First-principles data

compound; space group; theory; magnetic moment per atom [μB/atom]
La2CoRuGe2; #115; r²SCAN; 0.00
Mn3Pd4Al; #139; r²SCAN; 0.57